Within rev-vdW-DF2//r2SCAN+rVV10, the etch step (*O)2SiF2 + COF2(g) → (*O)SiF3 + *OCOF (COF2 breaking the Si-O back bond; once the site has reacted with 1 HF) on low-cristobalite SiO2(101) carrying 4.9 single silanol (≡Si–OH) sites per nm² (1.63 nm² surface cell) (remark: not checked against measurements) is found to have an adsorption energy of the pre-reaction complex (negative if exothermic) of -0.36 eV, a product energy relative to the separated reactants of -0.13 eV and a ΔEr for the best of the sites examined (separated reactants to product) of -0.50 eV.

The reaction PH3(g) + H* → PH2* + H2(g) (exchange with a surface group; the two bonds swap partners) at a surface Ge atom on H-covered Ge(111) (1.25 nm² cell) was studied in HSE06-D3(BJ)//r2SCAN+rVV10 (remark: not checked against measurements), where its precursor-state adsorption energy before reaction (negative = bound) equals -0.22 eV, its E(separated products) − E(separated reactants) equals -0.42 eV, its E_rxn with the gaseous product still adsorbed, relative to the separated reactants equals -0.48 eV and its desorption energy E_des (gaseous product) equals 0.06 eV.

Within r2SCAN+rVV10, the reaction SnCl2(g) → SnCl2* (addition to dangling bonds; the Sn atom bridges the two sites) at the two atoms of one dimer (bare Si and bare Si) on otherwise H-terminated Si(001)-(2×1) (2.36 nm² supercell) (remark: not checked against measurements; one of the step's bonds has already formed) is found to have an energy of adsorption of the unreacted species (exothermic taken as negative) of -1.44 eV.

The etch step (*N)3Si(NH2) + HF(g) → (*N)2SiF(NH2) + *NH (HF breaking the Si-N back bond, with a neighbouring group of the surface as the proton's relay) on a-Si3N4 surface at coverages of 4.3 nm⁻² for NH2 and 4.3 nm⁻² for NH (reaction site: Si, initial bonds to N: 1.73, 1.73, 1.79 and 1.79 Å, bond broken: 1.79 Å, cell area: 1.16 nm²) was studied in r2SCAN+rVV10 (remark: not checked against measurements; one patch of a glass that a learned potential made; one site of one small amorphous model; the surface is metastable, as it has a lower form), where its adsorption energy of the pre-reaction complex (negative if exothermic) equals -1.01 eV and its ΔEr for the best of the sites examined (separated reactants to product) equals -2.21 eV.

The etch step (*Ge)2SiCl2 + HCl(g) → (*Ge)SiCl3 + *GeH (HCl breaking the Si-Ge back bond; once the site has reacted with 1 Cl2) on (100)-oriented Si0.5Ge0.5 with a 2×1 surface whose dimer atoms each carry one Cl (at the silicon atom that originally has 2.03 and 2.09 Å Si-Cl bonds and 2.37 and 2.43 Å Si-Ge bonds, losing the 2.37 Å bond, 1.22 nm² per cell) was studied in rev-vdW-DF2//r2SCAN+rVV10 (remark: not checked against measurements; includes the strain of a crowded layer; one random arrangement of the alloy), where its adsorption energy of the pre-reaction complex (negative if exothermic) equals -0.18 eV and its ΔEr for the best of the sites examined (separated reactants to product) equals -0.88 eV.

The reaction TiCl4 → TiCl3* + Cl* (dissociative adsorption) on Ru(0001)-(2×2)-O surface (0.25 ML, hcp sites) (1.01 nm² surface cell) was studied in r2SCAN+rVV10 (remark: not checked against measurements), where its precursor-state adsorption energy before reaction (negative = bound) equals -2.84 eV, its reaction energy from separated reactants to product equals -2.67 eV and its energy of reaction from isolated reactants to product, at the best site identified equals -2.95 eV.

The reaction AlCl3(g) → AlCl2* + Cl* (dissociative adsorption) at two neighbouring top atoms (bare C and bare C) on otherwise hydrogen-covered 4H-SiC(000-1) (0.98 nm² surface cell) was studied in r2SCAN+rVV10 (remark: not checked against measurements), where its precursor-state adsorption energy before reaction (negative = bound) equals -3.08 eV.

The reaction NH3(g) + CH3* → NH2* + CH4(g) (exchange with a surface group; the molecule's H atom bonds to the surface group's C atom, and the rest of the molecule stays on the surface) at a surface Ga atom on GaN(0001) surface with spectator H adatoms away from the reaction site (θ(H) = 3/4, H adsorbed on a neighbouring Ga atom, in-plane cell area 1.05 nm²) was studied in rev-vdW-DF2//r2SCAN+rVV10 (remark: not checked against measurements), where its precursor-state adsorption energy before reaction (negative = bound) equals -1.73 eV, its E(separated products) − E(separated reactants) equals -0.70 eV and its E_rxn with the gaseous product still adsorbed, relative to the separated reactants equals -0.53 eV.

The etch step SF6(g) → F (on 1 Pd) + F (on 3 Pd) + SF4 (on 1 Pd), where the SF4 is held only through its F, with no bond from its S to the surface (SF6 breaking its S-F bond) on clean (111) surface of palladium (1.05 nm² surface cell) was studied in RPBE//r2SCAN+rVV10 (remark: not checked against measurements; its electronic state is in doubt), where its adsorption energy of the unreacted molecule (negative = exothermic) equals 0.23 eV and its reaction energy relative to the separated reactants equals 0.15 eV.